amorphous InGaO_x (In/Ga = 3/1), O atom (bonded to 3 In and 1 Ga; 3.00 Å from the defect) at an O vacancy with one H 2.6 Å away (charge -1; as H on metal; the missing O was bonded to 3 In; the metals nearest to the vacant site are In at 1.6 Å, In at 2.2 Å, In at 2.5 Å, In at 2.8 Å and Ga at 3.0 Å) | LAK on r2SCAN geometries (remark: such values missed their lab check; a learned potential made the glass; it may ionize in a larger cell; metals trap two of the electrons, and in HSE06 such forms are almost never as stable as charge +1) | C_Q (e²qQ/h) of ¹⁷O 2.18 MHz
amorphous In-Ga-Zn-O (In:Ga:Zn = 1:2:1), O atom (bonded to 1 In and 2 Ga; 1.61 Å from the defect) at interstitial H (charge +1; as a hydroxyl; nearest metals Ga at 2.4 Å, Ga at 2.5 Å, In at 2.6 Å, Ga at 2.7 Å and In at 3.0 Å) | LAK on r2SCAN geometries (remark: such values missed their lab check; a learned potential made the glass) | C_Q (e²qQ/h) of ¹⁷O 3.37 MHz
amorphous InZnO_x (In/Zn = 1/5), O atom (bonded to 4 Zn; 3.32 Å from the defect) at an O vacancy holding one H (charge +1; as H on metal; the missing O was bonded to 4 Zn; nearest metals Zn at 1.9 Å, Zn at 1.9 Å, Zn at 2.1 Å, Zn at 2.6 Å and Zn at 3.2 Å) | LAK on r2SCAN geometries (remark: such values missed their lab check; a learned potential made the glass) | C_Q (e²qQ/h) of ¹⁷O -2.49 MHz
amorphous In-Zn oxide (In:Zn = 5:1), O atom (bonded to 4 In; 3.91 Å from the defect) at interstitial H (charge +1; as a hydroxyl; nearest metals In at 2.5 Å, In at 2.6 Å, In at 2.7 Å, In at 2.8 Å and Zn at 2.9 Å) | LAK on r2SCAN geometries (remark: such values missed their lab check; a learned potential made the glass) | C_Q (e²qQ/h) of ¹⁷O 2.00 MHz
amorphous InZnO_x (In/Zn = 2/1), O atom (bonded to 2 In and 2 Zn; 3.13 Å from the defect) at an O vacancy holding one H (charge +1; as H on metal; the missing O was bonded to 3 In; nearest metals In at 1.7 Å, In at 2.0 Å, In at 3.3 Å, Zn at 3.5 Å and In at 3.6 Å) | LAK on r2SCAN geometries (remark: such values missed their lab check; a learned potential made the glass; includes a lasting rearrangement of the glass) | C_Q (e²qQ/h) of ¹⁷O -2.25 MHz
amorphous In-Ga-Zn oxide (In:Ga:Zn = 1:1:4), O atom (bonded to 1 In and 2 Zn at 1.92 to 2.13 Å), defect-free, quenched sample 6 | DFT (r2SCAN) (remark: such values missed their lab check; a learned potential made the glass) | C_Q (e²qQ/h) of ¹⁷O 4.27 MHz | EFG tensor asymmetry 0.70
amorphous GaZnO_x (Ga/Zn = 1/5), O atom (bonded to 4 Zn; 2.69 Å from the defect) at an O vacancy holding one H (charge +1; as H on metal; the missing O was bonded to 1 Ga and 3 Zn; nearest metals Ga at 1.8 Å, Zn at 2.1 Å, Zn at 2.6 Å, Zn at 2.8 Å and Ga at 3.2 Å) | DFT (r2SCAN) (remark: such values missed their lab check; a learned potential made the glass) | C_Q (e²qQ/h) of ¹⁷O -3.02 MHz | EFG tensor asymmetry 0.85
amorphous In-Ga-Zn-O (In:Ga:Zn = 1:3:6), O atom (bonded to 1 In, 1 Ga and 1 Zn; 3.06 Å from the defect) at an O vacancy holding one H (charge +1; as H on metal; the missing O was bonded to 1 Ga and 3 Zn; nearest metals Zn at 1.7 Å, Zn at 2.1 Å, Ga at 2.7 Å, Zn at 2.7 Å and Ga at 3.5 Å) | HSE06 on r2SCAN geometries (remark: such values missed their lab check; a learned potential made the glass) | C_Q (e²qQ/h) of ¹⁷O 4.65 MHz
amorphous In-Ga-Zn-O (In:Ga:Zn = 1:4:1), O atom (bonded to 2 In and 1 Ga; 3.74 Å from the defect) at an O vacancy (charge +2; the missing O was bonded to 1 In and 2 Ga; nearest metals Ga at 2.1 Å, In at 2.1 Å, Ga at 2.6 Å, Ga at 3.0 Å and In at 3.5 Å) | DFT (r2SCAN) (remark: such values missed their lab check; a learned potential made the glass) | C_Q (e²qQ/h) of ¹⁷O 3.44 MHz | EFG tensor asymmetry 0.38
amorphous GaZnO_x (Ga/Zn = 5/1), O atom (bonded to 3 Ga; 3.11 Å from the defect) at interstitial H (charge -1; as a hydroxyl; nearest metals Ga at 2.3 Å, Ga at 2.5 Å, Ga at 2.6 Å, Zn at 2.7 Å and Ga at 2.9 Å) | DFT (r2SCAN) (remark: such values missed their lab check; a learned potential made the glass; metals trap two of the electrons) | C_Q (e²qQ/h) of ¹⁷O 5.80 MHz | EFG tensor asymmetry 0.27
amorphous InGaO_x (In/Ga = 2/1), O atom (bonded to 3 In and 1 Ga at 2.09 to 2.29 Å), quenched structure 4, no defects | DFT (r2SCAN) (remark: such values missed their lab check; a learned potential made the glass) | C_Q (e²qQ/h) of ¹⁷O 2.81 MHz | EFG tensor asymmetry 0.81
amorphous InGaO_x (In/Ga = 1/2), O atom (bonded to 2 In and 1 Ga; 3.77 Å from the defect) at an O vacancy (charge +2; the missing O was bonded to 2 Ga; nearest metals Ga at 2.2 Å, Ga at 2.7 Å, Ga at 2.9 Å, In at 3.4 Å and In at 3.5 Å) | HSE06 on r2SCAN geometries (remark: such values missed their lab check; a learned potential made the glass) | C_Q (e²qQ/h) of ¹⁷O 5.50 MHz